1. Pt5Ga3 (Pbam, no. 55), -3% uniaxial strain along [001], other dimensions held: HSE06 hybrid DFT computed VBM–CBM gap 0.00 eV
2. GePb8C3 (P3m1, no. 156): optB88-vdW computed VBM–CBM gap 0.00 eV